Calculated properties

| compound | space group | system | method | remark | surface energy [J/m²] |
|---|---|---|---|---|---|
| SrMg2P2 | P-3m1 | (11-20) surface, 10.7 Å film | mBEEF | doubtful: it includes the strain energy of another functional's geometry | 0.93 |
| Li5NBr2 | Immm | (010) surface, 12.0 Å film | HISS | doubtful: it includes the strain energy of another functional's geometry | 0.38 |